How well do first-principles methods describe Cs2NaYbCl6 (Fm-3m)?

### Lattice constant a
| source | value | notes |
|---|---|---|
| experiment | 10.59 Å | cubic elpasolite, 10 K, elastic neutron diffraction |
| experiment | 10.677 Å | elpasolite (cubic K2NaAlF6 type), powder X-ray diffraction |
| DFT-PBEsol | 10.58 Å | calculated |
| DFT-HSE06 | 10.74 Å | calculated |